Simulation summary

With rev-vdW-DF2, we obtain for an ordered monolayer of the thiol C12H23F3S (R-SH → RS* + H*, R = 12,12,12-trifluorododecyl, H* on a surface anion) on clean Cu2O(111) surface (3.23 molecules per nm², 1 per cell) (remark: this kind of calculation missed its lab check; a non-stoichiometric surface may be more stable; includes a rearrangement of the surface) a ML thickness (top atom of uncoated substrate to top atom of film, leaving out H) of 12.2 Å.